PET-OMat-S (machine-learned potential) run on Co4AgPd in P4/mmm finished: single-crystal elastic constant C44 = 87.25 GPa, Poisson's ratio (Hill) = 0.310, isotropic aggregate VP = 4.923 km s⁻¹, polycrystalline transverse sound velocity = 2.584 km s⁻¹, Debye temperature from elastic constants = 367.5 K